Computed values

Q: What does r2SCAN+rVV10 give for BaCdSb2 in I4/mmm?
A: The modulus of elasticity in shear is 26.8 GPa, the tensile modulus is 65.9 GPa, the Poisson's ratio ν is 0.23, the calculated density is 6.45 g/cm³, the bulk modulus (K) is 39.3 GPa and the universal anisotropy index A^U is 0.24.
Experimentally, it has a density of 6.56 g/cm³ (SrZnBi2 type, single crystal, X-ray density, X-ray diffraction).

Task: estimate the r2SCAN meta-GGA result for La$_2$PdSn$_8$ in P4/mmm, No. 123.
Answer: La 5d PDOS per atom integrated over occupied states 2.3, occupied La 5d band centre relative to E$_F$ -3.12 eV, La 4f PDOS per atom integrated over occupied states 0.2, occupied La 4f band centre relative to E$_F$ -1.29 eV, Pd 4d PDOS per atom integrated over occupied states 9.3 and occupied Pd 4d band centre relative to E$_F$ -3.91 eV

Task: estimate the r2SCAN meta-GGA result for Mg$_2$Pd$_4$InSb in R$\bar{3}$m, No. 166.
Answer: modulus of elasticity in shear 33.7 GPa, tensile modulus 92.6 GPa, Poisson's ratio ν 0.37, calculated density 8.79 g/cm³, bulk modulus (K) 121 GPa and universal anisotropy index A^U 3.5

Task: estimate the r2SCAN+rVV10 result for Fr2HBr in R-3m.
Answer: conduction-band effective mass 0.46 m_0

Q: What does r2SCAN meta-GGA give for Ta$_2$Cr$_4$Zn$_3$C$_3$ in C2/c, No. 15?
A: The shortest Cr–C distance is 1.96 angstrom, the shortest Ta–C distance is 2.16 angstrom and the Zn–Zn nearest-neighbor distance is 2.57 angstrom.

Task: estimate the HSE06 hybrid DFT result for AuAs$_3$Te$_4$ in I4/mmm, No. 139.
Answer: theoretical band gap including spin-orbit coupling 0.00 eV

Task: estimate the r2SCAN+U result for Ba$_2$NiUO$_6$ in Fm$\bar{3}$m, No. 225.
Answer: μ_0M_s 0.16 T

Q: What does HSE06 hybrid DFT give for Cs$_2$RbGaO$_3$ in C2/m, No. 12?
A: The theoretical electronic band gap is 4.2 eV.

Q: What does r2SCAN shifted to the HSE06 gap give for LiAlP4O12 in Pbcn?
A: The threshold energy for direct absorption of 1 per micrometer is 8.56 eV, the theoretical blueshift of the absorption onset from the bandgap is 0.65 eV, the threshold energy for direct absorption of 10 per micrometer is 9.70 eV, the linear absorption coefficient (direct transitions, 589 nm) is 0.00 per μm and the ideal solar conversion efficiency of a 0.5 micron thick PV cell without phonon-assisted absorption is 0.0 %.

Q: What does r2SCAN + SOC give for copper antimony disulfide in Cc, No. 9?
A: The spin splitting ΔE$_{VB}$ is 11 meV, the spin splitting of the conduction band is 43 meV and the spin-splitting parameter α of the conduction band is 0.26 eV Å.

Q: What does r2SCAN meta-GGA give for Sc$_4$C$_2$Bi in R$\bar{3}$m, No. 166?
A: The magnetization M is 0.0 μB/atom.

Task: estimate the HSE06 hybrid DFT result for Eu4LuSn3S12 in Pmc21.
Answer: theoretical electronic band gap 0.0 eV

Task: estimate the r2SCAN+rVV10 result for CH10BN3 in I41/amd.
Answer: zz component of the C electric-field-gradient tensor in its principal axis system 2.65 ×10²¹ V/m², carbon electric field gradient (EFG) asymmetry parameter 0.06, zz component of the B electric-field-gradient tensor in its principal axis system -0.20 ×10²¹ V/m², boron electric field gradient (EFG) asymmetry parameter 0.74, unsigned quadrupole coupling constant (QCC) of B 0.198 MHz and highest zero-field quadrupole resonance frequency of the B nuclei 0.108 MHz

Task: estimate the r2SCAN meta-GGA result for Mg$_4$NiBi in Immm, No. 71.
Answer: ħω_p (intraband, unscreened) 3.82 eV, minimum principal-axis bare plasma energy ħω_p,min 3.19 eV, position of the lowest plasmon resonance 12.02 eV, −ε′/ε″ (633 nm) 0.19, total solar absorptance of an opaque surface 38 % and T$_{lum}$ (film thickness 10 nm) 18 %

Task: estimate the r2SCAN meta-GGA result for YMgSi$_3$ in Cmcm, No. 63.
Answer: reflectance at 450 nm 48 %, reflectance at 550 nm 56 %, reflectance at 633 nm 61 % and reflectance at 650 nm 62 %

Q: What does r2SCAN meta-GGA give for LaYNi2Ge2 in P-3m1?
A: The reflectance at 450 nm is 39 %, the reflectance at 550 nm is 42 %, the reflectance at 633 nm is 62 % and the reflectance at 650 nm is 63 %.

Task: estimate the r2SCAN+rVV10 result for C$_{20}$H$_{16}$Cl$_2$N$_4$O$_8$Pt in P$\bar{1}$, No. 2.
Answer: energy separation between the two highest valence bands 0.19 eV

Task: estimate the r2SCAN meta-GGA result for LiGdW2O8 in P2/c.
Answer: E_above_hull 0.0 meV/atom, energy of cohesion 6.41 eV per atom, calculated density 7.39 g/cm³ and heat of formation with spin-orbit effects included -2.712 eV per atom

Q: What does r2SCAN meta-GGA give for Na$_3$Zn$_2$PtO$_6$ in C2/m, No. 12?
A: The formation enthalpy is -1.4 eV per atom.

Task: estimate the r2SCAN+rVV10 shifted to the HSE06 gap result for C$_{20}$H$_{18}$N$_4$O$_{15}$P$_2$V$_4$ in P$\bar{1}$, No. 2.
Answer: static index of refraction (electronic only) 1.86, electronic dielectric constant 3.45, n(589 nm) 1.93, double refraction at long wavelengths 0.257, birefringence at 589 nm 0.233 and Abbe number 9.1

Q: What does r2SCAN meta-GGA give for CoRu$_4$Al$_5$ in P4/mmm, No. 123?
A: The elastic stiffness C11 is 321 GPa, the elastic stiffness C12 is 145 GPa, the elastic stiffness C13 is 149 GPa, the elastic stiffness C33 is 341 GPa, the elastic stiffness C44 is 134 GPa and the elastic stiffness C66 is 139 GPa.

Q: What does r2SCAN meta-GGA give for ZrTi$_2$Sb$_3$ in Pmc2$_1$, No. 26?
A: The average volume per atom is 23 Å3/atom.

Q: What does r2SCAN meta-GGA give for CaLa$_2$MgCo in P4/mmm, No. 123?
A: The worst-axis resistivity scaling figure of merit ρ$_0$ × λ is 25.0 ×10⁻¹⁶ Ω m².

Q: What does r2SCAN+rVV10 give for TlTmCdCl$_6$ in P$\bar{3}$1c, No. 163?
A: The effective mass of holes in the a–b plane is 1.9 m_0 and the c-axis hole mass m$_h$,c is 0.84 m_0.